DFT results

(100) LaPd<sub>2</sub>Ga<sub>2</sub> surface (P4/nmm), 4.4 Å film by DFT-r2SCAN => mean distance to the nearest neighbour 2.605 Å, distance between the film's outermost nuclei 2.688 Å, shortest distance between two atoms 2.519 Å
Ti<sub>2</sub>MnCo<sub>6</sub>As<sub>6</sub> (R-3) by DFT-PBEsol => density of states within about 0.4 eV of the Fermi level 0.799 states/eV per atom, spin polarisation near the Fermi level -3.11 %, largest spin moment on one atom 3.207 μB, energy of mixing from TiCo2As2 and MnCo2As2 in the P-3m1 structure 7.288 meV/atom
CeSi2 (I41/amd), Al substituting for Si, 1 in 20 by DFT-r2SCAN => density of states within about 0.4 eV of the Fermi level 2.011 states/eV per atom
wurtzite CdTe (P63mc), Sn substituting for Te, 1 in 18 by DFT-PBEsol (remark: doubtful) => computed widest gap near the Fermi level 0.239 eV [expt.: CdTe (hexagonal, P63mc): optical gap 1.41 eV (SILAR-grown polycrystalline film, 272 nm thick, grain size about 22 nm)]